First-principles data

Ni2RhSb6 (P-31m, no. 162), recoil-free γ-ray resonance absorption by antimony-121 / r²SCAN / isomer shift against InSb (Sb): -0.70 mm/s / quadrupole coupling (Sb): -7.93 mm/s / field gradient Vzz (Sb): 18.1 ×10²¹ V/m² / field gradient's asymmetry (Sb): 0.17
Ti6ON (P-31c, no. 163) / r²SCAN / mean Bader basin volume (Ti): 14.6 Å³ / mean Bader basin volume (O): 9.9 Å³ / mean Bader basin volume (N): 11.4 Å³
BaSbO2At (Cmcm, no. 63) / r2SCAN+rVV10 / calculated least direct gap: 2.98 eV / calculated band gap with spin-orbit coupling: 2.34 eV / calculated least direct gap with spin-orbit coupling: 2.52 eV
CsKGa2I8 (R-3) / r2SCAN+rVV10 / formation energy: -1.00 eV per atom
La(SeO4)F (C2/m, no. 12) / r²SCAN / electrons per atom (filled shells, La 5d): 1.0 / band centre from the valence band top (filled shells, La 5d): -2.82 eV / electrons per atom (filled shells, La 4f): 0.2 / band centre from the valence band top (filled shells, La 4f): -1.74 eV / electrons per atom (filled shells, Se 4p): 1.4 / band centre from the valence band top (filled shells, Se 4p): -5.10 eV
CuMgGe2O6 (C2/c, no. 15) / r²SCAN / elastic constant (C44): 77.4 GPa / elastic constant (C55): 48.1 GPa / elastic constant (C66): 20.4 GPa / elastic constant (C15): 39.8 GPa / elastic constant (C25): 24.9 GPa / elastic constant (C35): 28.8 GPa
CsTlPuSe3 (P21/m, no. 11) / r2SCAN+rVV10 / volume: 32.9 Å³ per atom
Cs3TaTe2S2 (Fmm2) / r2SCAN+rVV10 / distance to the next valence band: 0.08 eV